Calculated properties

formula & space group & system & method & remark & result \\
\hline
NaAgN$_2$O$_4$ & Fdd2 & neutral point defect Va$_{O}$ (3-fold site), 32-site supercell & WC & doubtful & calculated widest gap near the Fermi level 0.968 eV \\
CaLaPdAg & Pm & - & PBEsol & - & density of states within about 0.4 eV of the Fermi level 0.691 states/eV per atom; shear modulus (Hill average) 20.46 GPa; Young's modulus (Hill average) 54.77 GPa; Poisson's ratio (Hill average) 0.339; longitudinal speed of sound in a polycrystal 3.584 km/s; transverse speed of sound in a polycrystal 1.771 km/s \\
CaMgLa$_4$Se$_2$S$_4$ & Pm & - & MS-PBEl & - & calculated band gap 0.00 eV \\
NaSe (disodium diselenide) & P6$_3$/mmc & point defect Sb$_{Se}$, substituted fraction x = 1/16 & PBEsol & - & substitution energy 1.55 eV \\
Al3BN2P2 & P3m1 & (11-20) surface, 8.2 Å film & PBEsol & - & ionization potential 4.90 eV \\
MnRhCl6 & C2 & sheet, 1 layer & rev-vdW-DF2 & - & calculated band gap 0.25 eV \\
In$_2$GaSb$_3$ & P2$_1$ & neutral point defect Sb$_{Ga}$, 24-site supercell & r2SCAN & - & mean outward shift of the defect site's first shell of neighbours 0.230 Å; largest shift of a host atom 0.310 Å \\
MgMn2Pd5 & I4/mmm & neutral Pd vacancy (next to 2 Mg, 4 Mn and 6 Pd), 32-atom cell, from the pure elements & PBEsol & - & defect formation energy 1.93 eV \\
Ti$_2$CrZn & P4/mmm & point defect Ta$_{Ti}$, substituted fraction x = 1/16 & PBEsol & - & substitution energy 0.22 eV \\
(010) K$_2$HSBr surface & P2$_1$/m & thickness t = 9.6 Å & HSE12s & - & calculated band gap 4.10 eV \\
AuCuIn$_4$ & P4/mmm & neutral point defect Au$_{Cu}$, 24-atom simulation cell, with respect to the elemental phases & LDA & doubtful: it includes the strain energy of another functional's geometry & defect formation energy -0.82 eV \\
ordered In$_{0.25}$Ga$_{0.25}$Al$_{0.5}$P & Pmm2 & neutral point defect Al$_{i}$, 64-atom simulation cell, with respect to the elemental phases & HSE06 & doubtful: it includes the strain energy of another functional's geometry & defect formation energy 3.26 eV \\
Zr4TiIn3 & I4/mmm & (100) surface, 10.8 Å film & r2SCAN & - & work function 3.85 eV \\
MoSSe & Pmma & neutral point defect Va$_{S}$, 24-atom simulation cell, with respect to the elemental phases & r2SCAN+D3(BJ) & - & defect formation energy 3.43 eV \\
ScIn$_2$S$_4$ & Imma & neutral point defect Va$_{In}$ (4-fold site), 28-site supercell & r2SCAN+SOC & - & density of states within about 0.4 eV of the Fermi level 0.195 states/eV per atom \\
NaB$_6$C & Amm2 & - & PBEsol & - & mean electron mass 0.35 electron masses \\